Computed values

We ran Stillinger-Weber (force field) on ordered Cd₀.₂Zn₀.₈S₀.₂Te₀.₈ (Imm2) and found that its G_VRH is 23.79 GPa and its VRH Young's modulus is 62.78 GPa. When ordered Mg₀.₂₅Zn₀.₇₅S₀.₂₅Se₀.₂₅Te₀.₅ (Pm) is calculated with PET-OMat-S (machine-learned potential), the G_VRH is 21.66 GPa, the VRH Young's modulus is 56.35 GPa, the frequency of the highest optical mode at Γ in the computed cell is 326.6 1/cm, the ΔE_mix vs. Pm Mg₄SSeTe₂ and Pm Zn₄SSeTe₂ is 17.02 meV/atom, the Poisson's ratio (Voigt–Reuss–Hill average) is 0.301 and the aggregate compressional wave velocity VP is 4.066 km s⁻¹. We ran DFT (r2SCAN) on ordered SnTe₀.₇₅S₀.₂₅ (Pm-3m) (remark: doubtful) and found that its G_VRH is 30.05 GPa, its VRH Young's modulus is 74.16 GPa, its Poisson's ratio (Voigt–Reuss–Hill average) is 0.234, its aggregate compressional wave velocity VP is 3.782 km s⁻¹, its aggregate shear-wave velocity VS is 2.229 km s⁻¹ and its Debye temperature from elastic wave velocities is 235.3 K. When ordered YTa₀.₅Nb₀.₅O₄ (Immm) is calculated with MACE-MPA-0 (machine-learned potential), the G_VRH is 72.06 GPa, the VRH Young's modulus is 188.9 GPa, the frequency of the highest optical mode at Γ in the computed cell is 758.0 1/cm, the Poisson's ratio (Voigt–Reuss–Hill average) is 0.311, the aggregate compressional wave velocity VP is 6.690 km s⁻¹ and the aggregate shear-wave velocity VS is 3.505 km s⁻¹. We ran SevenNet-l3i5 (machine-learned potential) on Ge₉Sn₂C (Cm) and found that its G_VRH is 21.08 GPa, its VRH Young's modulus is 57.01 GPa and its frequency of the highest optical mode at Γ in the computed cell is 514.4 1/cm. When Hf₃Nb₂C₂N₃ (Imm2) is calculated with PET-OMat-S (machine-learned potential), the G_VRH is 146.0 GPa, the VRH Young's modulus is 368.9 GPa, the frequency of the highest optical mode at Γ in the computed cell is 625.8 1/cm, the Poisson's ratio (Voigt–Reuss–Hill average) is 0.263, the aggregate compressional wave velocity VP is 6.373 km s⁻¹ and the aggregate shear-wave velocity VS is 3.614 km s⁻¹. When ZnO (P63mc) is measured, the Young's modulus is 120 GPa (303 K). When ZnO (wurtzite, P63mc) is measured, the Poisson's ratio is 0.353 (Voigt average from measured single-crystal stiffnesses). When ZnO (zincite, P63mc) is measured, the shear modulus is 46.3 GPa (298 K, isotropic average, constant electric field). When ZnO (F-43m) is calculated with MACE-MPA-0 (machine-learned potential), the G_VRH is 41.40 GPa, the VRH Young's modulus is 112.2 GPa, the stiffness matrix element C11 is 157.8 GPa, the stiffness matrix element C12 is 115.2 GPa, the stiffness matrix element C44 is 64.55 GPa and the Poisson's ratio (Voigt–Reuss–Hill average) is 0.355. When ordered Sn₀.₅Ge₀.₂₅Si₀.₂₅ (R-3m) is calculated with PET-OMAD-S (machine-learned potential), the G_VRH is 21.97 GPa, the VRH Young's modulus is 57.81 GPa, the stiffness matrix element C11 is 83.62 GPa, the stiffness matrix element C12 is 36.17 GPa, the stiffness matrix element C13 is 33.14 GPa and the stiffness matrix element C33 is 99.84 GPa. We ran CHGNet 0.3.0 (machine-learned potential) on MnBiRu₂O₆ (R3) (remark: doubtful: it relaxed to a cell whose proportions differ from the given one's by over 8%) and found that its G_VRH is 26.13 GPa, its VRH Young's modulus is 73.50 GPa, its stiffness matrix element C11 is 191.8 GPa, its stiffness matrix element C12 is 141.2 GPa, its stiffness matrix element C13 is 107.2 GPa and its stiffness matrix element C33 is 134.1 GPa. We ran PET-OMat-S (machine-learned potential) on Ca4I5Br3 (Cm) and found that its G_VRH is 6.97 GPa, its VRH Young's modulus is 17.00 GPa, its frequency of the highest optical mode at Γ in the computed cell is 195.7 1/cm, its ΔE_mix vs. Pnnm CaBr₂ and Pnnm CaI₂ is 7.950 meV/atom, its Poisson's ratio (Voigt–Reuss–Hill average) is 0.220 and its aggregate compressional wave velocity VP is 2.321 km s⁻¹. When TiMoN₂ (P-6m2) is calculated with PET-OMAD-S (machine-learned potential), the G_VRH is 194.0 GPa, the VRH Young's modulus is 478.1 GPa, the stiffness matrix element C11 is 548.0 GPa, the stiffness matrix element C12 is 160.5 GPa, the stiffness matrix element C13 is 156.0 GPa and the stiffness matrix element C33 is 641.6 GPa. We ran DFT (LDA) on Mg₄AsCl₅ (P-62m) and found that its G_VRH is 9.51 GPa, its VRH Young's modulus is 26.51 GPa, its stiffness matrix element C11 is 54.63 GPa, its stiffness matrix element C12 is 50.60 GPa, its stiffness matrix element C13 is 14.44 GPa and its stiffness matrix element C33 is 110.8 GPa. When ordered Na₀.₅Li₀.₅NbO₃ (C2/c) is calculated with DFT (PBEsol), the G_VRH is 25.67 GPa, the VRH Young's modulus is 69.53 GPa, the frequency of the highest optical mode at Γ in the computed cell is 798.7 1/cm, the Poisson's ratio (Voigt–Reuss–Hill average) is 0.354, the aggregate compressional wave velocity VP is 5.365 km s⁻¹ and the aggregate shear-wave velocity VS is 2.548 km s⁻¹. We ran DFT (PBEsol) on ordered Mg₀.₇₅Zn₀.₂₅Se₀.₇₅S₀.₂₅ (P4/mmm) and found that its G_VRH is 45.83 GPa and its VRH Young's modulus is 113.4 GPa. We ran MACE-MPA-0 (machine-learned potential) on ordered VSn₀.₂₅Ge₀.₇₅H (P-6m2) (remark: doubtful: it relaxed to a cell whose proportions differ from the given one's by over 8%) and found that its G_VRH is 57.41 GPa, its VRH Young's modulus is 149.1 GPa, its stiffness matrix element C11 is 190.8 GPa, its stiffness matrix element C12 is 70.09 GPa, its stiffness matrix element C13 is 104.5 GPa and its stiffness matrix element C33 is 174.4 GPa. When Hg2ZnTe2S (Cm) is calculated with Stillinger-Weber (force field), the G_VRH is 18.32 GPa, the VRH Young's modulus is 49.38 GPa, the frequency of the highest optical mode at Γ in the computed cell is 398.1 1/cm, the ΔE_mix vs. Imm2 Hg₂ZnTe₃ and Imm2 Hg₂ZnS₃ is 14.91 meV/atom, the Poisson's ratio (Voigt–Reuss–Hill average) is 0.348 and the aggregate compressional wave velocity VP is 3.286 km s⁻¹. We ran MACE-MPA-0 (machine-learned potential) on AlIn₅N₆ (P31m) and found that its G_VRH is 58.66 GPa, its VRH Young's modulus is 151.9 GPa, its ΔE_mix vs. P63mc InN and P63mc AlN is 16.32 meV/atom, its Poisson's ratio (Voigt–Reuss–Hill average) is 0.295, its Vickers hardness predicted by an empirical model is 8.857 GPa and its aggregate compressional wave velocity VP is 5.657 km s⁻¹. We ran MACE-MPA-0 (machine-learned potential) on WGeSi (I4mm) and found that its G_VRH is 149.7 GPa, its VRH Young's modulus is 364.1 GPa, its stiffness matrix element C11 is 388.1 GPa, its stiffness matrix element C12 is 154.4 GPa, its stiffness matrix element C13 is 107.2 GPa and its stiffness matrix element C33 is 409.3 GPa. We ran DFT (r2SCAN) on chalcopyrite ZnSiAs2 (I-42d) and found that its G_VRH is 48.60 GPa, its VRH Young's modulus is 120.4 GPa, its stiffness matrix element C11 is 122.4 GPa, its stiffness matrix element C12 is 52.03 GPa, its stiffness matrix element C13 is 55.76 GPa and its stiffness matrix element C33 is 119.2 GPa. When Ni3GeSi2 (Pmmn) is calculated with MACE-MPA-0 (machine-learned potential), the G_VRH is 62.30 GPa, the VRH Young's modulus is 165.8 GPa, the Poisson's ratio (Voigt–Reuss–Hill average) is 0.331, the aggregate compressional wave velocity VP is 5.943 km s⁻¹, the aggregate shear-wave velocity VS is 2.989 km s⁻¹ and the Debye temperature from elastic wave velocities is 434.7 K. When ordered BiSbS₁.₅Te₀.₇₅Se₀.₇₅ (Pm) is calculated with PET-OMat-S+D3(BJ) (machine-learned potential), the G_VRH is 17.04 GPa, the VRH Young's modulus is 44.10 GPa, the frequency of the highest optical mode at Γ in the computed cell is 244.8 1/cm, the ΔE_mix vs. Cm Bi₂Sb₂S₃Se₃ and Cm Bi₂Sb₂S₃Te₃ is 9.284 meV/atom and the Poisson's ratio (Voigt–Reuss–Hill average) is 0.294. We ran SevenNet-l3i5 (machine-learned potential) on Cs2CrFeCl6 (C2/m) and found that its G_VRH is 4.47 GPa, its VRH Young's modulus is 12.45 GPa, its frequency of the highest optical mode at Γ in the computed cell is 244.3 1/cm, its Poisson's ratio (Voigt–Reuss–Hill average) is 0.394, its aggregate compressional wave velocity VP is 2.720 km s⁻¹ and its aggregate shear-wave velocity VS is 1.139 km s⁻¹. We ran PET-OMAD-S+D3(BJ) (machine-learned potential) on SnPtS₄ (P2/m) and found that its G_VRH is 35.82 GPa, its VRH Young's modulus is 89.60 GPa and its Poisson's ratio (Voigt–Reuss–Hill average) is 0.251. When Pb₆SSe₂Te₃ (C2/m) is calculated with PET-OMat-S (machine-learned potential), the G_VRH is 20.02 GPa, the VRH Young's modulus is 52.10 GPa, the Poisson's ratio (Voigt–Reuss–Hill average) is 0.301, the aggregate compressional wave velocity VP is 2.999 km s⁻¹, the aggregate shear-wave velocity VS is 1.600 km s⁻¹ and the Debye temperature from elastic wave velocities is 167.4 K.